Relaxed structures from a DFT study of the gas-phase protolysis SiH2I2 + CH3CH(CH3)OH → SiH2IOCH(CH3)2 + HI

They can include metastable forms and fragments. Learned potentials proposed many of the starting structures.

A free molecule (3 C, 9 H, 1 I, 1 O and 1 Si atoms, singlet), relaxed in ωB97X-D3(BJ):
15
pbc="F F F"
C 1.018 -1.226 -0.843
H 1.286 -0.709 -1.776
H 0.344 -2.062 -1.09
H 1.936 -1.636 -0.394
C 0.332 -0.272 0.124
H 1.015 0.573 0.341
C -0.07 -0.929 1.435
H -0.565 -0.202 2.095
H -0.768 -1.758 1.242
H 0.816 -1.328 1.954
O -0.855 0.241 -0.511
Si -1.066 1.829 -0.799
H -2.367 1.992 -1.474
H 0.055 2.399 -1.584
I -1.111 3.089 1.281
